Simulation summary

Calculations on V2IrGa (space group Immm) with DFT-r2SCAN yield a Bader volume averaged over V sites of 10.9 Å^3, a Bader volume averaged over Ir sites of 20.3 Å^3 and a Bader volume averaged over Ga sites of 12.6 Å^3.
Calculations on monazite-type anhydrous calcium sulfate with DFT-r2SCAN yield a S NQCC (absolute value) of 0.762 MHz and a highest-frequency S NQR line of 0.387 MHz.